First-principles data

Compound & Space group & Case & Theory & Remark & Result \\
\hline
Ru interstitial in a-Ni$_{50}$Ta$_{50}$ & - & inserted into the largest voids, then relaxed, average over sites & RPBE on r2SCAN geometries & not checked against measurements; a learned potential made the glass & dissolution energy relative to bulk Ru 0.24 eV; formation energy of the saddle-point configuration of the lowest-barrier hop, with μ_Ru = E(bulk Ru) 1.44 eV \\
Si-substituted rutile TiO$_{2}$ (1 Si_Ti per 8-f.u. cell) & - & (110)-oriented film under -2% biaxial strain, space group C2/m & GGA-PBEsol & not checked against measurements; for one orientation of the dopants & strain energy with respect to the stress-free structure 44.5 meV per formula unit; average biaxial stress (+ tensile, − compressive) -11.8 GPa \\
Mg at the coincidence interface of Rh(111) with Ti-terminated TiN(111) & - & most stable site, one solute atom per 1.00 nm², matched at 16:13 surface cells, rotated by 13.9°, TiN strained by -0.4% and -0.4% & r²SCAN & an idealized interface, with no sites tried inside the TiN & distance from the Mg solute to the nearest Rh atom 2.68 angstrom; Mg solute charge from Bader analysis 1.61 e; local magnetic moment of the Mg solute from Hirshfeld analysis 0.00 μB; magnesium solute atomic volume from Voronoi analysis 14.3 Å3 \\
fluorinated α-Al$_{2}$O$_{3}$ (0001) surface with an F coverage of 15.3 nm⁻² & - & ligand transfer F* + BBr3 → Br* + BFBr2, which hands Br to a top Al atom (originally bonded to 3 O and 3 F), 1.37 nm² supercell & r2SCAN+rVV10 & - & ZPE correction to E$_{a}$ (from the adsorbed state) -0.02 eV; zero-point energy correction to the transition-state energy, relative to the separated reactants -0.01 eV; zero-point vibrational energy correction to the adsorption energy before reaction 0.01 eV \\
gaseous TiCl(OMe)3 & - & name: chlorotrimethoxotitanium & ωB97X-D3(BJ) & - & Ti–Cl separation 2.241 angstrom; distance between the central Ti atom and a coordinating O atom 1.771 angstrom; chlorine–titanium–oxygen angle 110 °; O–Ti–O interatomic angle 109 ° \\
Zn + Br system (two neutral atoms in free space) & - & head-on approach along the lowest potential curve found, at the stated c.m. energy & scalar-relativistic ωB97M-V & not checked against measurements & minimum approach distance at an energy of 1 eV 1.790 angstrom; minimum approach distance at an energy of 3 eV 1.690 angstrom; minimum approach distance at an energy of 10 eV 1.508 angstrom; minimum approach distance at an energy of 30 eV 1.285 angstrom; minimum approach distance at an energy of 100 eV 1.020 angstrom; minimum approach distance at an energy of 300 eV 0.804 angstrom \\
bare TiN(100) surface & - & reaction [C5H7O2]* + RuO4 → [C5H7O2]O2RuO2* at a full inhibitor layer of acetylacetone (enol) (bound by Hacac → C5H7O2* + ½ H2; 3.4 per nm²), cell footprint 1.78 nm², gas pressure set to 10 Pa & transition-state theory on r2SCAN+rVV10 & not checked against measurements; each molecule is taken to wait as the bound ion; its electronic state is in doubt; the adsorbed precursor is ionized, so this holds only at about one per cell; the product can fall back, so it assumes a further step that takes 1 s; with estimated vibrations & log10 of the net rate per site in s⁻¹ at 150 °C, ignoring competing reactions -0.8; log10 of the net rate per site in s⁻¹ at 250 °C, ignoring competing reactions 1.5; log10 of the net rate per site in s⁻¹ at 350 °C, ignoring competing reactions 1.5 \\
InGaZnO$_{4}$ with an amorphous structure & - & Ga atom (bonded to 4 O; 2.74 Å from the defect) at interstitial H (charge +1; as a hydroxyl; nearest metals Ga at 2.5 Å, Zn at 2.5 Å, Zn at 2.7 Å, Ga at 2.7 Å and Ga at 2.8 Å) & r²SCAN & such values missed their lab check; a learned potential made the glass; includes a lasting rearrangement of the glass & C_Q(⁷¹Ga) -16.4 MHz; electric field gradient asymmetry parameter 0.89 \\
bare W(110) versus amorphous Si$_{3}$N$_{4}$ with 4.3 NH$_{2}$ and 4.3 NH per nm² & - & initial uptake of dichlorobis(cyclopentadienyl)hafnium after the inhibitor acetic acid (100 Pa; a layer with a one-molecule gap in each cell wherever it stays), p$_{precursor}$ = 10 Pa & transition-state theory on rev-vdW-DF2//r2SCAN+rVV10 (no better than guessing on published processes) & this method missed its lab check on sticking probabilities; first steps on ideal surfaces, not a film's selectivity; one patch of a glass that a learned potential made; the limits are for a further step that takes 1 s or no time; the reference surface relaxed to a lower form; the slab has a lower form; this approach missed its lab check on selectivity; uptake on Si3N4 may be too low; uptake on W(110) is rough & lower bound on the orders of magnitude by which uptake is faster on W(110) than on Si$_{3}$N$_{4}$ at 150 °C 0.0; lower bound on the orders of magnitude by which uptake is faster on W(110) than on Si$_{3}$N$_{4}$ at 250 °C -1.1; lower bound on the orders of magnitude by which uptake is faster on W(110) than on Si$_{3}$N$_{4}$ at 350 °C -0.8; upper limit of log10 of the uptake rate on W(110) over that on Si$_{3}$N$_{4}$ at 150 °C 6.4; upper limit of log10 of the uptake rate on W(110) over that on Si$_{3}$N$_{4}$ at 250 °C 5.7; upper limit of log10 of the uptake rate on W(110) over that on Si$_{3}$N$_{4}$ at 350 °C 4.9 \\
Ca + Lu system (two neutral atoms in free space) & - & head-on approach along the lowest potential curve found, at the stated c.m. energy & scalar-relativistic CCSD(T) & not checked against measurements & minimum approach distance at an energy of 10 eV 1.733 angstrom; minimum approach distance at an energy of 30 eV 1.403 angstrom; minimum approach distance at an energy of 100 eV 1.081 angstrom; minimum approach distance at an energy of 300 eV 0.835 angstrom; minimum approach distance at an energy of 1000 eV 0.601 angstrom \\
m-phase ZrO$_{2}$ (P21/c) containing gadolinium at 6.25% and niobium at 6.25% of all cations & - & fully relaxed Zr$_{28}$Gd$_{2}$Nb$_{2}$O$_{64}$ supercell, one special quasi-random structure & r²SCAN & not checked against measurements & ε$_{∞}$ (mean) 4.91 \\
Ir(111) surface with a 1/4 ML (2×2) oxygen overlayer in fcc hollow sites & - & surface Ir atom (bonded to H and 9 Ir; 1.2 Å below the adsorbate-free surface's top heavy atom) beside reacted HCl (split into Cl (on Ir) and H (on Ir)), 0.98 nm⁻² coverage & RPBE ΔSCF on r2SCAN+rVV10 geometries & other products may be lower & Ir 4f7/2 core-level binding energy (CLBE, Fermi-level reference, aligned to one measured peak) 60.42 eV; XPS chemical shift of Ir 4f7/2 from the substrate component -0.39 eV \\
uncovered (110) face of tantalum & - & surface Ta atom (bonded to 10 Ta, and to O of the adsorbate; level with the adsorbate-free surface's top heavy atom; one of 2 alike) beside reacted H2O (split into OH (on Ta) and H (on Ta)), 0.81 nm⁻² coverage & RPBE ΔSCF on r2SCAN+rVV10 geometries & other products may be lower & Ta 4f7/2 core-level binding energy (CLBE, Fermi-level reference, aligned to one measured peak) 22.03 eV; XPS chemical shift of Ta 4f7/2 from the substrate component 0.46 eV \\
initially bare MgO(100), after adsorbing 2.8 HBr per nm² & - & removal of one surface atom as H2O(g), 1.41 nm² cell & r2SCAN+rVV10 & not checked against measurements; a rebuilt layer, which a real surface needn't reach; an upper bound & ΔE$_{removal}$ at the most favorable site found, with any ligands drawn from the surface 2.05 eV \\
2H-WSe$_{2}$ & P6$_{3}$/mmc & Cl in an interstitial position & HSE & a lower state may be missing; this method missed its lab check & E(+1/−1) - E$_{VBM}$ 0.17 eV; E$_{CBM}$ - E(+1/−1) 1.34 eV \\
α-BeO & - & Ni in an interstitial position, under the most favourable growth conditions for the dopant, Δμ_Ni = 0 eV relative to the elemental phase & r2SCAN with HSE06 band edges & a lower state may be missing; not checked against measurements & energy of formation for net charge +1 with the electron chemical potential at the VBM 3.75 eV; energy of formation for net charge 0 with the electron chemical potential at the VBM 8.75 eV; energy of formation for net charge -1 with the electron chemical potential at the VBM 17.00 eV; energy of formation for net charge -2 with the electron chemical potential at the VBM 25.38 eV; formation energy with the Fermi level at midgap 8.53 eV \\
non-crystalline In-Ga oxide of metal composition In:Ga = 1:2 & - & O atom (neighbours Ga at 1.98 Å (which has 5 O), In at 2.19 Å (5 O), Ga at 2.20 Å (6 O), In at 2.32 Å (4 O); 2.22 Å from the defect) at an O vacancy (charge +1; the missing O was bonded to 2 In and 1 Ga; nearest metals Ga at 1.9 Å, In at 2.1 Å, In at 2.4 Å, Ga at 3.0 Å and Ga at 3.4 Å) & LAK on r2SCAN geometries & a learned potential made the glass; this form is never the stable one in HSE06 & spin-up minus spin-down s-electron count in the atomic PAW sphere 0.006 electrons; p-projected spin density integrated over the atomic PAW sphere 0.061 electrons \\
gas-phase dissociative ionization e⁻ + Si(vinyl)Cl → Si(vinyl)⁺ + Cl + 2 e⁻ & - & - & CCSD(T)//ωB97X-D3(BJ) & not checked against measurements & thermochemical threshold E$_{th}$(0 K) 11.30 eV \\
gaseous MoCp(OMe) & - & name: (cyclopentadienyl)(methoxo)molybdenum & ωB97M-V without VV10//ωB97X-D3(BJ) & not checked against measurements & isotropic static electronic polarizability 16.6 Å3 \\
Al(CH$_{3}$)Br$_{2}$(a) → AlBr$_{2}$(a) + CH$_{3}$(a) on the molybdenum (111) surface & - & - & optB88-vdW//rev-vdW-DF2 & the same calculation in rev-vdW-DF2 missed its lab check & reaction barrier measured from the adsorbed reactant 0.57 eV; transition-state energy relative to the gas-phase reactant -3.04 eV \\
LiBi & P4/mmm & - & HSE & not checked against measurements & ballistic conductance per unit area across the (001) plane 0.423 ×10¹⁵ S/m²; ballistic conductance per unit area across the (100) plane 0.756 ×10¹⁵ S/m²; ballistic conductance per unit area across the (110) plane 0.853 ×10¹⁵ S/m²; ballistic conductance per unit area across the (101) plane 0.698 ×10¹⁵ S/m²; ballistic conductance per unit area across the (111) plane 0.820 ×10¹⁵ S/m²; orientation-averaged ballistic conductance per unit area 0.733 ×10¹⁵ S/m² \\
polar orthorhombic (Pca21) ZrO$_{2}$ with Sr on 3.12% of the cation sites and Ta on 6.25% of the cation sites & - & fully relaxed Zr$_{29}$Ta$_{2}$SrO$_{64}$ supercell, one special quasi-random structure & r2SCAN+rVV10 & - & cell volume normalized per cation site 34.02 Å3; ⟨δ$_{polar}$⟩ of the anions from fluorite sites 0.290 angstrom \\
wz-ZnO with a cation-site Be concentration of 33.3% & - & zero stress, single Zn$_{32}$Be$_{16}$O$_{48}$ SQS, homogeneous polarization switching via the nonpolar h-BN-like phase & LDA & the same calculation in r2SCAN+rVV10 missed its lab check; real films switch at far lower fields & intrinsic coercive field for forward switching, from the steepest slope of the energy path 29.7 MV/cm; intrinsic coercive field from max. dE/dP along the path, backward switching 30.4 MV/cm \\
rupture of the Si–O bond of Si(NHSiH$_{3}$)$_{2}$(OH)-OSiH$_{3}$ (a model cluster for silicon oxynitride) by a water molecule with the aid of H$_{3}$PO$_{4}$ in aqueous solution & - & extra explicit waters: 3, etchant: 1 M, mechanism: associative & PBE0-D3(BJ)/SMD//B3LYP-D4 & this method missed its lab check & ΔG$_{PC}$ relative to isolated reactants (T = 25 °C) 27.9 kJ mol⁻¹ \\